First-principles data

We ran HSE06 on r2SCAN geometries on an O atom (bonded to 3 In and 1 Ga; 2.68 Å from the defect) at interstitial H (charge -1; as H on metal; nearest metals In at 1.8 Å, In at 1.8 Å, Ga at 3.0 Å, Ga at 3.1 Å and In at 3.3 Å) in amorphous In-Ga mixed oxide with a molar In-to-Ga ratio of 2:1 (remark: such values missed their lab check; a learned potential made the glass; usually not the lowest form at this charge) and found that its ¹⁷O C_Q is -2.47 MHz.